Calculated properties

At the r²SCAN level, MgCuAgGeO4 [I-4] shows a density of 5.440 g/cm³, a mean distance to the nearest neighbour of 1.910 Å, a lattice constant a of 4.953 Å, a lattice constant c of 8.269 Å, a mean distance from Ag to its 4 nearest neighbours of 2.357 Å and a mean distance from Cu to its 4 nearest neighbours of 2.135 Å.
At the HSE level, Ag$_4$SSr$_2$Te$_3$ [#38] shows a density of 6.396 g/cm³, a mean distance to the nearest neighbour of 2.904 Å, a lattice constant b of 5.875 Å, a lattice constant c of 14.73 Å, a mean distance from Te to its 4 nearest neighbours of 2.903 Å and a mean distance from S to its 4 nearest neighbours of 2.711 Å.
According to HSE, OSeSr$_2$ [#63] has a density of 4.391 g/cm³, a mean distance to the nearest neighbour of 2.598 Å, a lattice constant a of 4.124 Å, a lattice constant b of 14.09 Å, a lattice constant c of 7.034 Å and a mean distance from Se to its 17 nearest neighbours of 3.694 Å.
At the r²SCAN level, Ru$_2$Ni$_3$Al$_3$Si$_2$ (ruthenium nickel aluminum silicide) [#38] shows a density of 7.145 g/cm³, a mean distance to the nearest neighbour of 2.444 Å, a lattice constant a of 2.922 Å, a lattice constant b of 4.041 Å, a lattice constant c of 20.28 Å and a mean distance from Al to its 14 nearest neighbours of 2.670 Å.
According to r²SCAN, intermetallic AuCu$_4$Mg$_2$Zn$_2$ [#44] has a density of 8.259 g/cm³, a mean distance to the nearest neighbour of 2.596 Å, a lattice constant a of 3.773 Å, a lattice constant b of 8.222 Å, a lattice constant c of 8.173 Å and a mean distance from Zn to its 12 nearest neighbours of 2.718 Å.
At the HSE level, Ca2TiSiSe2O12 [C2] shows a density of 4.067 g/cm³, a mean distance to the nearest neighbour of 1.855 Å, a lattice constant a of 11.22 Å, a lattice constant b of 8.435 Å, a lattice constant c of 4.830 Å and a β of the conventional cell of 115.3 °.
At the r²SCAN level, Cs$_3$RbF$_8$ (cesium rubidium fluoride) [#71] shows a density of 4.284 g/cm³, a mean distance to the nearest neighbour of 2.223 Å, a lattice constant a of 5.830 Å, a lattice constant b of 7.272 Å, a lattice constant c of 11.63 Å and a mean distance from Cs to its 2 nearest neighbours of 2.625 Å.
At the HSE level, AgGaO2 [I-42d] shows a density of 6.349 g/cm³, a mean distance to the nearest neighbour of 1.984 Å, a lattice constant a of 5.108 Å, a lattice constant c of 8.404 Å and a mean distance from O to its 4 nearest neighbours of 2.121 Å.
At the HSE06+D3 level, TlInCl$_6$ (thallium indium chloride) [#5] shows a density of 3.867 g/cm³, a mean distance to the nearest neighbour of 2.539 Å, a lattice constant a of 6.543 Å, a lattice constant b of 11.33 Å, a lattice constant c of 6.520 Å and a β of the conventional cell of 109.1 °.
According to r²SCAN+D3(BJ), As$_3$Te$_4$ [#12] has a density of 6.244 g/cm³, a mean distance to the nearest neighbour of 2.772 Å and a mean distance from Te to its 3 nearest neighbours of 2.860 Å.
According to GGA-PBEsol, N$_6$PSbZn$_4$ [#8] has a density of 5.931 g/cm³, a mean distance to the nearest neighbour of 1.845 Å, a lattice constant a of 5.588 Å, a lattice constant b of 9.622 Å, a lattice constant c of 5.190 Å and a β of the conventional cell of 90.48 °.
At the r²SCAN level, CdSe$_3$Sn$_5$Te$_3$ [#1] shows a density of 6.026 g/cm³, a mean distance to the nearest neighbour of 2.833 Å, a lattice constant a of 7.513 Å, a lattice constant b of 7.529 Å, a lattice constant c of 7.930 Å and a mean distance from Se to its 6 nearest neighbours of 3.086 Å.
At the GGA-PBEsol level, HfTiNi$_2$Si$_2$ (hafnium titanium nickel silicide) [#115] shows a density of 7.467 g/cm³, a mean distance to the nearest neighbour of 2.424 Å, a mean distance from Ti to its 4 nearest neighbours of 2.401 Å and a mean distance from Hf to its 4 nearest neighbours of 2.470 Å.
According to HSE, BaSrPbV2O8 [R3m] has a density of 5.572 g/cm³, a mean distance to the nearest neighbour of 1.873 Å, a lattice constant a of 5.714 Å, a lattice constant c of 20.93 Å, a mean distance from Ba to its 10 nearest neighbours of 2.859 Å and a mean distance from Pb to its 10 nearest neighbours of 2.861 Å.
According to HSE, CsRbGeCl3Br [Amm2] has a density of 3.250 g/cm³, a mean distance to the nearest neighbour of 2.915 Å, a lattice constant a of 7.478 Å, a lattice constant b of 7.470 Å, a lattice constant c of 17.46 Å and a mean distance from Cs to its 9 nearest neighbours of 3.675 Å.
According to r²SCAN+D3(BJ), Nb8SeS3 [I4mm] has a density of 7.297 g/cm³, a mean distance to the nearest neighbour of 2.592 Å, a lattice constant a of 4.724 Å, a lattice constant c of 18.73 Å, a mean distance from Se to its 5 nearest neighbours of 2.683 Å and a mean distance from S to its 5 nearest neighbours of 2.553 Å.
At the r²SCAN level, In$_4$Po$_3$Rb$_4$Te [#8] shows a density of 5.176 g/cm³, a mean distance to the nearest neighbour of 3.239 Å, a lattice constant a of 9.238 Å, a lattice constant b of 11.07 Å, a lattice constant c of 10.03 Å and a β of the conventional cell of 103.3 °.
According to r²SCAN, Cu$_4$Ge$_2$HgSe$_6$Te$_2$Zn [#38] has a density of 6.057 g/cm³, a mean distance to the nearest neighbour of 2.455 Å, a lattice constant a of 8.231 Å, a lattice constant b of 8.171 Å, a lattice constant c of 11.37 Å and a mean distance from Hg to its 4 nearest neighbours of 2.708 Å.
At the HSE level, Mg$_5$S$_5$SeSr [#1] shows a density of 3.165 g/cm³, a mean distance to the nearest neighbour of 2.575 Å, a lattice constant a of 6.586 Å, a lattice constant b of 6.601 Å, a lattice constant c of 6.614 Å and a mean distance from Se to its 6 nearest neighbours of 2.754 Å.
At the r²SCAN+rVV10 level, Cl$_4$CrI$_2$V [#12] (remark: not the ground state) shows a density of 3.648 g/cm³, a mean distance to the nearest neighbour of 2.447 Å, a lattice constant a of 6.862 Å, a lattice constant b of 10.90 Å, a lattice constant c of 6.071 Å and a β of the conventional cell of 90.97 °.
According to r²SCAN, AgCuP$_6$Si$_4$ [#8] has a density of 3.491 g/cm³, a mean distance to the nearest neighbour of 2.250 Å, a lattice constant a of 6.546 Å, a lattice constant b of 11.18 Å, a lattice constant c of 6.547 Å and a β of the conventional cell of 111.1 °.
According to r²SCAN, Ge$_2$Ni$_2$PdPtSi$_2$ [#6] has a density of 9.103 g/cm³, a mean distance to the nearest neighbour of 2.356 Å, a lattice constant a of 5.435 Å, a lattice constant b of 3.489 Å, a lattice constant c of 5.967 Å and a β of the conventional cell of 90.12 °.
At the r²SCAN level, Al8N4As3P [Cm] shows a density of 3.595 g/cm³, a mean distance to the nearest neighbour of 2.032 Å, a lattice constant a of 11.18 Å, a lattice constant b of 6.936 Å, a lattice constant c of 8.408 Å and a β of the conventional cell of 131.6 °.
At the r²SCAN level, As$_3$CdIn$_2$PSn [#8] shows a density of 5.368 g/cm³, a mean distance to the nearest neighbour of 2.581 Å, a lattice constant a of 8.593 Å, a lattice constant b of 8.588 Å, a lattice constant c of 7.374 Å and a β of the conventional cell of 125.4 °.